According to HSE06 on r2SCAN geometries, a Zn atom (bonded to 4 O; 3.76 Å from the defect) at an O vacancy holding one H (charge +1; as H on metal; the missing O was bonded to 2 In and 2 Zn; nearest metals Zn at 1.9 Å, In at 2.2 Å, In at 2.4 Å, Zn at 2.7 Å and Zn at 3.6 Å) in amorphous In-Zn-O with In:Zn = 1:5 (remark: such values missed their lab check; a learned potential made the glass) has a quadrupole coupling C_Q of ⁶⁷Zn of 14.3 MHz.
According to r2SCAN, a Zn atom (bonded to 4 O; 3.68 Å from the defect) at an O vacancy holding one H (charge -1; as H on metal; the missing O was bonded to 1 Ga and 2 Zn; nearest metals Zn at 1.3 Å, Zn at 2.0 Å, Ga at 2.7 Å, Ga at 3.2 Å and Ga at 3.4 Å) in amorphous Ga-Zn-O with Ga:Zn = 1:2 (remark: such values missed their lab check; a learned potential made the glass; metals trap two of the electrons, and in HSE06 such forms are almost never as stable as charge +1) has a quadrupole coupling C_Q of ⁶⁷Zn of 19.6 MHz and a field-gradient asymmetry η of 0.52.
According to LAK on r2SCAN geometries, a Zn atom (bonded to 4 O at 1.94 to 2.05 Å) in amorphous Ga-Zn-O with Ga:Zn = 1:1 (defect-free, quenched sample 8) (remark: such values missed their lab check; a learned potential made the glass) has a quadrupole coupling C_Q of ⁶⁷Zn of 19.3 MHz.
At the LAK on r2SCAN geometries level, a Zn atom (bonded to 4 O; 3.41 Å from the defect) at an O vacancy holding one H (charge -1; as H on metal; the missing O was bonded to 2 Ga and 2 Zn; nearest metals Zn at 1.3 Å, Ga at 1.9 Å, Ga at 2.4 Å, Zn at 2.5 Å and Zn at 2.9 Å) in amorphous 1:1:4 indium-gallium-zinc oxide (remark: such values missed their lab check; a learned potential made the glass; metals trap two of the electrons, and in HSE06 such forms are almost never as stable as charge +1) shows a quadrupole coupling C_Q of ⁶⁷Zn of -9.4 MHz.
According to HSE06 on r2SCAN geometries, a Zn atom (bonded to 4 O; 3.88 Å from the defect) at an O vacancy with one H 2.1 Å away (charge -1; as H on metal; the missing O was bonded to 2 In and 1 Ga; the metals nearest to the vacant site are Ga at 1.5 Å, In at 1.7 Å, In at 2.3 Å, Ga at 3.8 Å and In at 3.9 Å) in amorphous 2:1:1 indium-gallium-zinc oxide (remark: such values missed their lab check; a learned potential made the glass; metals trap two of the electrons, and in HSE06 such forms are almost never as stable as charge +1) has a quadrupole coupling C_Q of ⁶⁷Zn of 15.4 MHz.
According to HSE06 on r2SCAN geometries, a Zn atom (bonded to 4 O; 3.96 Å from the defect) at an O vacancy holding one H (charge +1; as H on metal; the missing O was bonded to 1 In and 2 Zn; nearest metals Zn at 1.8 Å, Zn at 1.9 Å, In at 2.4 Å, In at 3.4 Å and Zn at 3.5 Å) in amorphous In-Zn-O with In:Zn = 1:1 (remark: such values missed their lab check; a learned potential made the glass) has a quadrupole coupling C_Q of ⁶⁷Zn of -25.7 MHz.
At the r2SCAN level, a Zn atom (bonded to 4 O; 3.73 Å from the defect) at an O vacancy holding two H (charge 0; as two H on metals; the missing O was bonded to 4 Zn; nearest metals Zn at 1.6 Å, Zn at 2.1 Å, Zn at 2.1 Å, Zn at 2.7 Å and Zn at 3.5 Å) in amorphous Ga-Zn oxide (Ga:Zn = 1:5) (remark: such values missed their lab check; a learned potential made the glass; includes a lasting rearrangement of the glass; the sign means little, as η is near 1) shows a quadrupole coupling C_Q of ⁶⁷Zn of -23.9 MHz and a field-gradient asymmetry η of 0.97.
According to r2SCAN with semicore states, a Zn atom (bonded to 4 O at 1.98 to 2.06 Å) in amorphous 2:1:3 indium-gallium-zinc oxide (defect-free, quenched sample 3) (remark: such values missed their lab check; a learned potential made the glass) has a quadrupole coupling C_Q of ⁶⁷Zn of -20.2 MHz.
According to HSE06 on r2SCAN geometries, a Zn atom (bonded to 4 O; 3.19 Å from the defect) at an O vacancy holding two H (charge +2; as one H on metal and a hydroxyl; the missing O was bonded to 4 Zn; nearest metals Zn at 1.9 Å, Zn at 1.9 Å, Zn at 2.1 Å, Zn at 3.2 Å and Zn at 3.4 Å) in amorphous In-Zn-O with In:Zn = 1:3 (remark: such values missed their lab check; a learned potential made the glass) has a quadrupole coupling C_Q of ⁶⁷Zn of -26.3 MHz.
At the HSE06 on r2SCAN geometries level, a Zn atom (bonded to 4 O; 3.88 Å from the defect) at interstitial H (charge -1; as a hydroxyl; nearest metals In at 2.6 Å, Zn at 2.6 Å, Zn at 2.6 Å, In at 2.7 Å and In at 2.8 Å) in amorphous 2:1:2 indium-gallium-zinc oxide (remark: such values missed their lab check; a learned potential made the glass; it may ionize in a larger cell; metals trap two of the electrons, and in HSE06 such forms are almost never as stable as charge +1; the sign means little, as η is near 1) shows a quadrupole coupling C_Q of ⁶⁷Zn of -19.7 MHz.
At the r2SCAN with semicore states level, a Zn atom (bonded to 3 O at 1.88 to 1.94 Å) in amorphous 3:1:1 indium-gallium-zinc oxide (defect-free, quenched sample 5) (remark: such values missed their lab check; a learned potential made the glass) shows a quadrupole coupling C_Q of ⁶⁷Zn of 50.6 MHz.
According to HSE06 on r2SCAN geometries, a Zn atom (bonded to 4 O; 3.61 Å from the defect) at an O vacancy (charge +2; the missing O was bonded to 2 In, 1 Ga and 1 Zn; nearest metals In at 2.1 Å, Zn at 2.3 Å, Ga at 2.5 Å, In at 2.7 Å and In at 3.4 Å) in amorphous In-Ga-Zn oxide (In:Ga:Zn = 4:2:3) (remark: such values missed their lab check; a learned potential made the glass) has a quadrupole coupling C_Q of ⁶⁷Zn of 28.9 MHz.